Calculated properties

| Crystal | Symmetry | Functional | Permittivity at 633 nm (ε1) | Permittivity at 633 nm (ε2) |
|---|---|---|---|---|
| Ru2ScSi | Cmcm | DFT (r2SCAN) | 3.5 | 17 |
| SrMgIrZn | R3m | DFT (r2SCAN) | -3.6 | 21 |